We ran SevenNet-l3i5 (machine-learned potential) on SnLa₂TiO₆ [R3̄, no. 148] and found that its ΔEf is -2.79 eV atom⁻¹. When wurtzite AlSb is calculated with PET-MAD-S 1.6 (machine-learned potential), the min. optical phonon freq. at Γ (imag. as negative) is 47.54 cm⁻¹. When NbWSe4 [P-6m2] is calculated with PBE+D3(BJ), the V/N is 20.5 Å³ per atom. We ran GGA-PBEsol on Ag2NiSn [Pmmn] (at 5 GPa) and found that its V/N is 15.6 Å³ per atom. When NiWNb₂Mo₄ [P4/mmm, no. 123] ((001) in-plane biaxial strain of +1.5%, no out-of-plane cell relaxation) is calculated with GGA-PBE, the computed band gap is 0.00 eV. We ran GGA-PBEsol on Cs2LiInCl6 [R-3m] (-1.6% biaxial strain in the (0001) plane) and found that its me* is 0.70 mₑ. We ran r²SCAN+D3(BJ)-ATM on ordered HfSn₀.₅Si₀.₅O₄ [I4̄m2, no. 119] ((100) in-plane biaxial strain of +4.5%, no out-of-plane cell relaxation) and found that its elastic strain energy is 65.44 meV/atom and its mean in-plane stress σ∥ (positive = tensile) is 17.39 GPa. When HfNbCN [P3m1] is calculated with GGA-PBE, the ΔEf is -1.09 eV atom⁻¹.